{"compound": "Ta2Ru", "space_group": "Cmcm", "system": "neutral Ru-on-Ta antisite (next to 6 Ru and 8 Ta), 36-atom cell", "method": "HSE", "DOS within ~0.4 eV of E_F [states/eV per atom]": 0.469}